Simulation summary

LDA on r2SCAN+rVV10 geometries predicts that a substrate-free ZrO2 film 8 cation layers thick, cut parallel to the (011) plane of the monoclinic P21/c crystal (with 3 H2O taken up on each face per 38 Å² cell) (remark: not checked against measurements) has an energy relative to the bulk monoclinic (P21/c) phase and free H2O at 0 K of -156.6 meV per cation.